First-principles data

The (11-20) surface plane of InAlO3 in #161 (5.2 Å thick) was studied in DFT-PBEsol, where its E_vac − E_VBM equals 6.5 eV.
Within DFT-PBE, the (11-20) surface plane of ordered Mg0.5Cd0.25Zn0.25O in #156 (6.6 Å thick) is found to have an E_vac − E_VBM of 5.7 eV.